First-principles data

DFT (r2SCAN) run on BiPd5Mg (P4/mmm) finished: magnetic moment = 0.00 μB/atom
DFT (r2SCAN) run on SnV2C MAX phase (remark: the magnetic order is undecided) finished: magnetic moment = 0.00 μB/atom